Computed values

4H-SiC (P63mc), defect pair of substitutional oxygen on the carbon site and substitutional aluminum on the silicon site, 4H polytype, charge 0, spin 1/2, on the hexagonal site of C and the quasi-cubic site of Si, about C1 symmetry, nucleus: Si with 4 C at 1.87 to 1.89 Å, 2.9 Å from the atom with the most spin, the 3rd highest in isotropic coupling's size of 3 such / DD-PBE0 on HSE06 geometries (remark: the isotropic part lacks core polarization) / A_iso(²⁹Si) -28.3 MHz / b(²⁹Si) (A∥ = a + 2b) -2.14 MHz
Al(111) (clean surface), ordered monolayer of the thiol C18H38S (R-SH → RS* + ½ H2, R = octadecyl), 3.63 × 10¹⁴ molecules/cm², 1 per cell / r²SCAN+rVV10 on rev-vdW-DF2 geometries (remark: not checked against measurements) / work function Φ of the uncoated substrate 4.17 eV